[LDA] mawbyite (H2PbFe2As2O10): net magnetic moment = 0.4 μB/atom
[rigid-ion Morse (force field)] h-MgO (P63/mmc, hexagonal), uniaxially strained by +1.5% along [0001]: energy relative to the unstrained cell = 1.481 meV/atom, uniaxial stress, positive in tension = 2.733 GPa
[PBEsol+U] CdZnW2O8 (P2, monoclinic), +1.6% biaxial strain parallel to (100), zero out-of-plane strain: energy relative to the unstrained cell = 5.202 meV/atom, mean in-plane stress, positive in tension = 4.675 GPa
[WC] moncheite (PtTe2): density of states within about 0.2 eV of the Fermi level = 0.427 states/eV per atom